First-principles data

When the gas-phase reaction IrF₆ + HCl → IrClF₅ + HF is calculated with ωB97X-D3(BJ), the Ir-Cl distance (new bond in the first product) is 2.19 Å, the Ir-Cl Mayer bond order (new bond in the first product) is 1.17, the Hirshfeld charge on the Ir in the first product is 0.78 e, the H-F distance (new bond in the second product) is 0.93 Å and the H-F Mayer bond order (new bond in the second product) is 0.97.
When the gas-phase reaction IrH(CO)₄ + HCl → IrCl(CO)₄ + H₂ is calculated with ωB97X-D3(BJ), the Ir-Cl distance (new bond in the first product) is 2.38 Å, the Ir-Cl Mayer bond order (new bond in the first product) is 0.70, the Hirshfeld charge on the Ir in the first product is 0.06 e, the H-H distance (new bond in the second product) is 0.76 Å and the H-H Mayer bond order (new bond in the second product) is 1.00.